6R-calcium disilicide, (11-20) surface plane, 7.7 Å thick film / PBEsol / density of states within about 0.2 eV of the Fermi energy 0.308 states/eV per atom
δ-titanium(II) hydride, (111) surface plane, 15.3 Å thick film / PBEsol / density of states within about 0.2 eV of the Fermi energy 0.691 states/eV per atom
cubic Al₁₂Ta (space group No. 204), (001) surface plane, 11.5 Å thick film / PBE / density of states within about 0.2 eV of the Fermi energy 0.424 states/eV per atom
tetragonal Co₂HfSi₂ (space group No. 139) / PBE / density of states within about 0.2 eV of the Fermi energy 0.495 states/eV per atom